DFT results

## tetragonal AuHf (001) surface (space group P4/nmm, No. 129), 18.8-Å-thick slab
DFT (PBEsol) results
work function φ: 4.1 eV

## LiLaAg2P2 (space group P-3m1)
DFT (PBEsol) results
lowest optical phonon frequency at Γ (imaginary shown as negative): 79.82 cm⁻¹

## NbRh3 (space group Pm-3m)
HSE06 hybrid DFT results
mean density of states in a window of roughly ±0.4 eV centred on E_F: 0.393 states/eV per atom

## rhombohedral CdAlSbTe (space group R3m, No. 160), Ag-on-Cd substitution (Ag_Cd), on 1 of 7 sublattice sites
r2SCAN meta-GGA results
remark: doubtful
ΔE_sub: 1.3 eV

## Ta2NbN3 (space group P-6), Bi substituting for Ta (3-fold site), 1 in 12
PET-OMat-S (machine-learned potential) results
ΔE_sub: 5.3 eV

## tetragonal Mg2LaSnGe (100) surface (space group I4mm, No. 107), 13.2-Å-thick slab
PET-MAD-S 1.6 (machine-learned potential) results
E_surf: 1.1 J m⁻²

## hexagonal Ir (0001) surface (space group P63/mmc, No. 194), 4.4-Å-thick slab
HISS results
mean density of states in a window of roughly ±0.2 eV centred on E_F: 0.669 states/eV per atom

## Cu2HgSiSSe3 (space group Cm), (010) surface, 12.0 Å film
HSE06 hybrid DFT results
theoretical energy band gap: 1.6 eV

## tetragonal Ru2CoAl3 (space group I4/mmm, No. 139), Fe-on-Co substitution (Fe_Co), with 25% iron
DFT (PBEsol) results
remark: doubtful
mean density of states in a window of roughly ±0.4 eV centred on E_F: 0.689 states/eV per atom

## orthorhombic CuRhCo12Pd2 (space group Imm2, No. 44)
r2SCAN meta-GGA results
theoretical energy band gap: 0.0 eV

## Zr2VAuN (space group P4/mmm)
DFT (PBEsol) results
mean density of states in a window of roughly ±0.4 eV centred on E_F: 0.746 states/eV per atom
Hill shear modulus: 81.75 GPa
modulus of elasticity (Hill average): 214.6 GPa
elastic stiffness c11: 325.9 GPa
elastic stiffness c12: 99.63 GPa
elastic stiffness c13: 120.9 GPa

## Sr2Au4Ge3As (space group P-4m2), neutral Au vacancy (site 1 of 3), 30-atom cell
HSE12s results
mean density of states in a window of roughly ±0.4 eV centred on E_F: 0.346 states/eV per atom

## tetragonal YCoIn5 (space group P4/mmm, No. 123), neutral Co vacancy (V_Co), 28-site supercell, all Δμ = 0 relative to the elemental phases
HSE06 hybrid DFT results
remark: doubtful: it includes the strain energy of another functional's geometry
formation energy E_f: 0.1 eV

## tetragonal Cr3Rh4 (space group I4/mmm, No. 139)
DFT (PBEsol) results
mean density of states in a window of roughly ±0.2 eV centred on E_F: 0.972 states/eV per atom

## monoclinic Sr2AuCu (space group P21/m, No. 11), La-on-Sr substitution (La_Sr) (next to 3 Au and 4 Cu), on 1 of 16 sublattice sites
PET-MAD-S 1.6 (machine-learned potential) results
ΔE_sub: -0.1 eV

## trigonal Al4PAsSb2 (space group P3m1, No. 156)
DFT (PBEsol) results
average electron effective mass: 0.21 m0

## ZrSHBr, isolated sheet
HISS results
theoretical largest E_g near the Fermi energy: 3.465 eV
theoretical ε(lowest unoccupied) − ε(highest occupied): 3.465 eV

## tetragonal BaNiZnAs2 (100) surface (space group I-4m2, No. 119), 8.2-Å-thick slab
DFT (PBEsol) results
theoretical energy band gap: 0.0 eV

## tetragonal Co8Sn (space group I4/mmm, No. 139)
DFT-LDA results
remark: doubtful: it includes the strain energy of another functional's geometry
ΔH_f: 0.1 eV/atom

## GaAsS3Se (space group P1)
HSE12 results
theoretical largest E_g near the Fermi energy: 2.822 eV
theoretical ε(lowest unoccupied) − ε(highest occupied): 2.822 eV

## monoclinic Li2GeSO2 (space group Cc, No. 9)
DFT (PBEsol) results
hole eff. mass (directional harmonic avg.): 1.365 m0
formation energy referenced to the Imm2 phases of Li2GeO3 and Li2GeS3: 98.66 meV atom⁻¹

## tetragonal Ta3Si2 (space group P4/mbm, No. 127), Sn-on-Si substitution (Sn_Si), on 1 of 12 sublattice sites
HSE06 hybrid DFT results
mean density of states in a window of roughly ±0.4 eV centred on E_F: 0.409 states/eV per atom

## cubic Y6Al2O (111) surface (space group Fm-3m, No. 225), 10.9-Å-thick slab
r2SCAN meta-GGA results
mean density of states in a window of roughly ±0.2 eV centred on E_F: 1.131 states/eV per atom

## Sr4Ni2Pt6Si7Ge (space group I-42m)
HSE06 hybrid DFT results
ΔH_f: -0.9 eV/atom

## hexagonal MgZr6Bi2 (10-10) surface (space group P-62m, No. 189), 20.2-Å-thick slab
HSE06 hybrid DFT results
mean density of states in a window of roughly ±0.2 eV centred on E_F: 0.612 states/eV per atom

## tetragonal Ra2TeF2 (100) surface (space group I4/mmm, No. 139), 8.9-Å-thick slab
r2SCAN meta-GGA results
EA: 1.5 eV

## trigonal In2GaAs2Sb (10-10) surface (space group P-3m1, No. 164), 13.6-Å-thick slab
DFT (PBEsol) results
E_surf: 0.7 J m⁻²

## monoclinic KAuBr3 (100) surface (space group C2/m, No. 12), 5.4-Å-thick slab
HISS results
IP: 6.4 eV

## monoclinic TeAsI (space group P21/m, No. 11), isolated sheet, 1L
DFT-LDA results
IP: 5.5 eV

## SnGe6STe6 (space group Cm), neutral Te vacancy (site 5 of 6), 42-atom cell, from the pure elements
MACE-MPA-0 (machine-learned potential) results
formation energy E_f: 1.1 eV

## orthorhombic Co5NiGa6 (space group Cmmm, No. 65)
HISS results
mean density of states in a window of roughly ±0.4 eV centred on E_F: 0.218 states/eV per atom
electron spin polarization in an energy window around E_F: -12.51 %
max. atomic spin moment m_s: 1.576 μB

## orthorhombic MgHg2SSe2 (100) surface (space group Cmc21, No. 36), 12.7-Å-thick slab
HSE06 hybrid DFT results
EA: 4.4 eV